Crystal, Theory, Schottky barrier height for electrons [eV], Schottky barrier height for holes [eV]
film of Bi on Ge (110), r2SCAN with HSE06 band edges, 0.636, 0.0164